Calculated properties

diamond cubic Si (Fd-3m, no. 227), S_Si–H_i pair, net spin 0 μB at charge +1 and 1 μB at charge 0
functional: HSE
remark: depends on the cell's size; such barriers missed their lab check, and real ones can be far lower
activation barrier for capture of an electron at charge +1, Marcus model: 0.00 eV

monoclinic HfO2 (P21/c, no. 14), Ba_Hf, net spin 1 μB at charge -1 and 0 μB at charge -2
functional: DD-r²SCAN
remark: one charge is never the lowest (negative U); the host also self-traps holes; such barriers missed their lab check, and real ones can be far lower
hole capture barrier from Marcus theory (initial charge state -2): 0.04 eV